With r2SCAN+rVV10 with HSE06 band edges, we obtain for 1L-HfSe2/1L-CdPSe3 an electron barrier from the lower sheet into the upper of -0.869 eV.
Calculations on BiOCl on PtSSe with r2SCAN+rVV10 with HSE06 band edges yield an electron barrier from the lower sheet into the upper of -0.789 eV.